DFT results

Task: estimate the r²SCAN+rVV10//rev-vdW-DF2 result for *CH3N(CH3)CH2C(CH3)(O)O + *O → *CH3N(CH3)CHC(CH3)(O)O + *OH on Cu(111) (remark: not checked against measurements).
Answer: energy change of the surface reaction, each species adsorbed on its own 0.26 eV

Task: estimate the PBEsol on rescaled r²SCAN geometries result for a free-standing (100) nanofilm (thickness 0.75 nm) of IrAl in Pm-3m, #221 (atomic layers: 5, termination: Al on both faces) (remark: not checked against measurements).
Answer: per-atom excess energy E_exc vs. bulk (0 K, extra atoms vs. Al metal) 0.386 eV per atom and excess energy normalised by nominal surface area (T = 0 K, extra atoms referred to aluminum metal) 1.73 J/m^2

Task: estimate the binary-encounter-Bethe (BEB) theory on Hartree-Fock orbitals with an ωB97M-V threshold result for gaseous C(OH) (name: hydroxocarbon) (remark: not checked against measurements).
Answer: total electron impact ionisation cross-section at 10 eV 0.122 Å², total electron impact ionisation cross-section at 12 eV 0.284 Å², total electron impact ionisation cross-section at 15 eV 0.563 Å², total electron impact ionisation cross-section at 20 eV 1.16 Å², total electron impact ionisation cross-section at 30 eV 2.24 Å² and total electron impact ionisation cross-section at 50 eV 3.25 Å²

Q: What does LAK on r²SCAN geometries give for a Zn atom (bonded to 4 O; 3.16 Å from the defect) at interstitial H (charge +1; as a hydroxyl; nearest metals In at 2.5 Å, In at 2.7 Å, In at 2.7 Å, Zn at 2.8 Å and Zn at 2.9 Å) in non-crystalline In-Zn oxide of metal composition In:Zn = 1:1 (remark: such values missed their lab check; a learned potential made the glass; includes a lasting rearrangement of the glass)?
A: The C_Q (e²qQ/h) of ⁶⁷Zn is -14.3 MHz.

Task: estimate the DFT (r2SCAN) result for a (Si2Ga)≡N• dangling bond near the Si3N4/polar GaN interfaces (1.1 Å into the amorphous Si3N4 from interface 1, the Ga face, (0001), of GaN against Si3N4, total charge 0, reaction: N• + H2 → N-H + H) (remark: one path at one site in one model; the released atom ends up bonded, not free; the products have a lower arrangement; not checked against measurements).
Answer: reverse reaction barrier 1.09 eV and reaction energy -0.91 eV

Q: What does DFT (r2SCAN) give for an O atom (bonded to 1 Ga and 3 Zn; 3.76 Å from the defect) at an O vacancy (charge 0; the missing O was bonded to 1 In, 1 Ga and 2 Zn; nearest metals Ga at 1.5 Å, Zn at 1.7 Å, In at 2.3 Å, Zn at 2.6 Å and Zn at 3.3 Å) in amorphous InGaZnO4 (remark: not checked against measurements; a learned potential made the glass; with the core hole its sign may differ)?
A: The ΔE_B(O 1s, initial state) with respect to the pristine-film O average is 0.27 eV and the O 1s BE shift (initial state only, same atom, defective minus pristine) is 0.00 eV.

Task: estimate the PBEsol ΔSCF on r²SCAN+rVV10 geometries result for a surface Ti atom (bonded to 8 Si, and to Cl and Ti of the adsorbate; level with the adsorbate-free surface's top heavy atom; one of 2 alike) beside reacted TiCl4 (split into Cl3Ti (on Si and Ti) and Cl (on Ti)) on clean C54-TiSi2(001) (adsorbed at a surface density of 0.64 × 10¹⁴ per cm²) (remark: its lab check passed, but had no case like this; the thin slab distorts; the surface is metastable, as it has a lower form; other products may be lower).
Answer: ΔBE(Ti 2p3/2) vs. the substrate peak 0.58 eV

Task: estimate the r²SCAN-D4//ωB97X-D3(BJ) result for gaseous PtF (name: platinum monofluoride) (remark: not checked against measurements; includes a large, rough spin-orbit shift).
Answer: vertical ionization energy 9.87 eV and negative-ion vertical detachment energy 2.47 eV